We ran B2GP-PLYP-D3(BJ)//ωB97X-D3(BJ) on the gas-phase dissociative electron attachment e⁻ + SiBr(OMe) → Si(OMe)⁻ + Br (remark: not checked against measurements) and found that its 0 K thermochemical threshold energy is 3.53 eV. We ran ωB97M-V//ωB97X-D3(BJ) on the gas-phase ion-pair formation e⁻ + Te(NH2)(NEtMe) → Te(NEtMe)⁺ + NH2⁻ + e⁻ (remark: not checked against measurements; a ground state's spin is unsure; spin-contaminated) and found that its 0 K thermochemical threshold energy is 8.95 eV.